Formula & Space group & Case & Method & Remark & Thermodynamic transition level ε(+2/0) relative to the valence band maximum at a hydrostatic volumetric strain of +1.5% [eV] & Thermodynamic transition level +2/0 above the valence band edge for +2% biaxial strain on (001), in the most stable defect orientation [eV] & Defect level E(+2/0) − E_v in the most stable orientation, uniaxially stressed along [110] to +1% strain [eV] \\
\hline
zinc-blende GaSb & F-43m & Si on Sb's site next to a vacancy of Sb, in its lowest form at each charge & hybrid DFT (HSE06) & not checked against measurements & 0.191 & 0.076 & 0.081 \\